{"formula": "orthorhombic In5PSb4", "sg": "Cmmm", "xc": "HSE06", "remark": "doubtful: it includes the strain energy of another functional's geometry", "formation energy [eV/atom]": 0.14}
{"formula": "FePtNiCu", "sg": "I-4m2", "xc": "vdW-DF2", "net magnetic moment [μB/atom]": 0.97}
{"formula": "SrGeF", "sg": "R-3m", "xc": "HSE06", "bulk modulus [GPa]": 58}
{"formula": "orthorhombic Li2Ba2BiSb", "sg": "Imma", "xc": "evGW@r²SCAN", "calculated band gap [eV]": 0.81}